Simulation summary

CaMgC$_3$ (calcium magnesium carbide) (Pmn2$_1$, no. 31)
functional: r2SCAN+D3(BJ)-ATM
formation energy from the elements: -0.13 eV atom⁻¹

BeHgS2 (R3m)
functional: DFT (LDA)
formation energy from the elements: -0.58 eV atom⁻¹

MoVS$_2$Se$_2$ (P$\bar{6}$m2, no. 187)
functional: DFT (PBEsol)
remark: doubtful: it includes the strain energy of another functional's geometry
formation energy from the elements: -0.82 eV atom⁻¹

TaNb3Rh4In2 (Amm2)
functional: DFT (PBEsol)
formation energy from the elements: -0.37 eV atom⁻¹

AlMgBF$_8$ (Cm, no. 8)
functional: r2SCAN+D3(BJ)
formation energy from the elements: -3.50 eV atom⁻¹

In2GaBSb4 (Pmm2)
functional: PET-OMAD-S (machine-learned potential)
formation energy from the elements: 0.14 eV atom⁻¹

Zr$_2$NaPTe$_2$ (R$\bar{3}$m, no. 166)
functional: DFT (r2SCAN)
formation energy from the elements: -1.33 eV atom⁻¹

SnWS2Se2 (Cm)
functional: r2SCAN+rVV10
formation energy from the elements: -0.33 eV atom⁻¹